Simulation summary

formula  symmetry  theory  shear modulus [GPa]  Young's modulus [GPa]
Na2MgGeTe4  I-42m  r2SCAN  6  17
SrSm₃Mn₄O₁₂  Pm, #6  r2SCAN  81  211